DFT results

With r2SCAN+rVV10, we obtain for indium(II) selenide (#58) (remark: doubtful) a calculated widest gap in the density of states around E_F of 0.748 eV and a calculated energy separation between the highest filled and lowest empty states of 0.748 eV. When InSe (phase not stated) is measured, the band gap is 1.25 eV.
Calculations on a (1 0 0) slab of Mg2SnSiN4 (#82) (film thickness 4.7 Å) with PBEsol yield a mean nearest-neighbour (NN) spacing of 1.898 angstrom, an extent of the slab's atomic coordinates along the surface normal of 2.528 angstrom and a minimum atomic pair distance r_min of 1.748 angstrom.
Calculations on YInSc8Ga2N12 (#12) with r2SCAN+D3(BJ)-ATM+SOC yield an effective mass of electrons of 0.31 mₑ.
With PET-OMat-S (machine-learned potential), we obtain for a neutral vacant O site (site 1 of 3) in θ-aluminium oxide (Al-rich limit, 30-atom supercell) a formation energy E_f of 1.43 eV.
With r2SCAN, we obtain for Au at the Pt position in PtNiCu6 (#123) (on 1 of 4 sublattice sites) (remark: doubtful: the average over energy may be far from the value at the Fermi level itself, and can even change the other way) an electronic density of states near the Fermi level (within about 0.4 eV) of 0.500 states/eV per atom.
With HSE06, we obtain for a (1 1 0) slab of ZrPtGe (#216) (film thickness 4.3 Å) (remark: doubtful: the step to a band edge, which was taken from another method's bands, may not hold here) an electron affinity of 3.62 eV.
Calculations on Ru substituting for Co in Be2MnCo (Fm-3m) (1 in 8) with PBE yield an electronic density of states near the Fermi level (within about 0.4 eV) of 0.464 states/eV per atom, a spin polarization P close to the Fermi level of -29.86 %, a net spin magnetic moment per cell of 24.67 Bohr magnetons and a maximum atom-resolved spin moment of 2.716 Bohr magnetons.
With rSCAN, we obtain for a (1 1 0) slab of face-centered cubic hafnium metal (film thickness 14.0 Å) (remark: doubtful: it includes the strain energy of another functional's geometry) a surface energy per unit area of 1.84 J m-2.
Calculations on a (11-20) slab of TaNbC2 (#166) (film thickness 6.3 Å) with PBEsol yield an electronic density of states near the Fermi level (within about 0.2 eV) of 0.415 states/eV per atom.
With PBE, we obtain for ZrGa3 (#139) an electronic density of states near the Fermi level (within about 0.4 eV) of 0.305 states/eV per atom.
With PBEsol, we obtain for Hf6NbVN8 (P2/m) an electronic density of states near the Fermi level (within about 0.4 eV) of 0.372 states/eV per atom, a spin polarization P close to the Fermi level of 2.74 %, a maximum atom-resolved spin moment of 0.394 Bohr magnetons and an energy relative to the composition-weighted average of Hf3VN4 and Hf3NbN4 in their R-3m forms of 3.519 meV per atom.
Calculations on the (110) surface of rock-salt YN (Fm-3m) (6.9 Å film) with TPSS yield an ionization potential (IP) of 2.70 eV.
Calculations on a (0 0 1) slab of FeB-type YNi (film thickness 10.8 Å) with PET-OMat-S (machine-learned potential) yield a surface energy per unit area of 1.16 J m-2.
With revPBE, we obtain for a (11-20) slab of O3-LiMoO2 (film thickness 8.3 Å) an electronic density of states near the Fermi level (within about 0.2 eV) of 0.316 states/eV per atom.
With PW91, we obtain for a (0 0 1) slab of C49 hafnium disilicide (#63) (film thickness 5.5 Å) an electronic density of states near the Fermi level (within about 0.2 eV) of 0.469 states/eV per atom.
With GLLB-SC, we obtain for Y2O3 (R-3c) a calculated minimum direct energy gap of 8.341 eV. Experimentally, Y2O3 (Ia-3) has a band gap of 5.6 eV (approximate).